Computed values

When trigonal In₃AlNAs₃ [P3m1] (biaxial ε∥ = +2.4%, (0001) plane) is calculated with DFT-r2SCAN (remark: doubtful: the k-mesh, or the interpolation on it, may be too coarse), the shortest In–neighbor distance in the first coordination shell is 2.164 Å.